According to r2SCAN, hexagonal Ga₂Ru₃Sr (space group P6/mmm, hexagonal) has a ρ of 8.25 g/cm³, a formation energy with respect to competing phases of 130 meV atom⁻¹, an E_coh per atom of 4.57 eV per atom and a N(EF) of 0.59 per eV per atom. According to r²SCAN+U, orthorhombic F₂OV (space group Pna2₁, orthorhombic) has a ΔHf of -2.9 eV per atom. At the r²SCAN+rVV10 level, α-As shows a ρ of 5.67 g/cm³, a formation energy with respect to competing phases of 0 meV atom⁻¹, an E_coh per atom of 3.06 eV per atom and a N(EF) of 0.09 per eV per atom. When As (R-3m) is measured, the density is 5.73 g/cm³ (grey, trigonal, 298 K) and the cohesive energy is 302.5 kJ/mol. At the r2SCAN level, Lu2Pt2In (space group P4/mbm) shows a magnetic moment of 0.0 μ_B/atom.